Computed values

InGa<sub>7</sub>Se<sub>5</sub>S<sub>3</sub> (space group #156), (0001)-plane biaxial strain: -4.5% by PET-MAD-S 1.6+D3(BJ) (machine-learned potential) → energy relative to the unstrained cell 42.56 meV/atom, mean in-plane stress, positive in tension -6.910 GPa